{"formula": "Th5Pt2In4", "sg": "Pbam", "xc": "GGA-PBEsol", "crystallographic density D_x [g/cm3]": 11.79, "total density of states (TDOS) at E_F [per eV per atom]": 0.73}
{"formula": "Mn3CoN", "sg": "P-4m2", "xc": "GGA-PBE", "formation energy per atom [eV/atom]": -0.13}
{"formula": "VCrRh6", "sg": "Pmmn", "xc": "r²SCAN", "computed electronic band gap [eV]": 0.00}
{"formula": "MnBe2B2", "sg": "I4/mmm", "xc": "r²SCAN", "volume per atom [Å³ per atom]": 7.9}
{"formula": "Sc2SnF8", "sg": "Cmcm", "xc": "r2SCAN+rVV10", "compression modulus [GPa]": 84}
{"formula": "Cu2OCl2", "sg": "Fddd", "xc": "r2SCAN+rVV10", "crystallographic density D_x [g/cm3]": 4.18, "formation energy with respect to competing phases [meV atom⁻¹]": 3, "atomization energy per atom [eV/atom]": 3.54, "measured": "density 4080 kg/m³"}
{"formula": "L12 Cu3Al", "sg": "Pm-3m", "xc": "r²SCAN", "crystallographic density D_x [g/cm3]": 7.48, "formation energy with respect to competing phases [meV atom⁻¹]": 11, "atomization energy per atom [eV/atom]": 4.01, "total density of states (TDOS) at E_F [per eV per atom]": 0.28}
{"formula": "K2Ti5O8N2", "sg": "C2/m", "xc": "r2SCAN+rVV10", "volume per atom [Å³ per atom]": 12.1}
{"formula": "CuTiCl6", "sg": "P-1", "xc": "r2SCAN+U+rVV10", "volume per atom [Å³ per atom]": 23.1}
{"formula": "LaRh6Ge4", "sg": "P-6m2", "xc": "r²SCAN", "crystallographic density D_x [g/cm3]": 10.04, "formation energy with respect to competing phases [meV atom⁻¹]": -54, "atomization energy per atom [eV/atom]": 5.52, "total density of states (TDOS) at E_F [per eV per atom]": 0.34}
{"formula": "U2PS", "sg": "C2/c", "xc": "r²SCAN", "formation energy per atom [eV/atom]": -1.58}
{"formula": "PbCoF6", "sg": "R-3", "xc": "r2SCAN+U", "formation energy per atom [eV/atom]": -2.21}
{"formula": "TlAgB2Se4", "sg": "P2/m", "xc": "HSE", "computed electronic band gap [eV]": 0.97}
{"formula": "VCuAl", "sg": "P6_3/mmc", "xc": "r²SCAN", "net magnetic moment μ [Bohr magnetons per atom]": 0.00}
{"formula": "KFeBr3", "sg": "Pnma", "xc": "a study of an altermagnet's splitting in HSE06 (with r2SCAN+U+rVV10's k-mesh correction)", "mean AM spin splitting at the HSE06 level [eV]": 0.005}
{"formula": "Na3BiMg2O6", "sg": "C2/m", "xc": "r²SCAN", "electronic part of the relative permittivity at the r²SCAN level": 3.80}